Calculated properties

With PBEsol ΔSCF on r2SCAN+rVV10 geometries, we obtain for a surface Hf atom (bonded to 3 O and 4 F, and to O of the adsorbate; 2.1 Å below the adsorbate-free surface's top heavy atom) beside intact adsorbed CoCp(CO)2 on fluorinated monoclinic HfO2(-111), with 18.3 F per nm² (coverage 0.76 per nm²) (remark: its lab check passed, but had no case like this; the surface is metastable, as it has a lower form; its calibration, in a metal, may not carry over; a bond of the surface opens; less sure, as electrons probably drifted into a level that the hole pulls down; less sure for a transition metal in a compound) a core-level Hf 4f7/2 binding energy (from the vacuum level of the adsorbate-free surface, calibrated to one measured line) of 23.95 eV.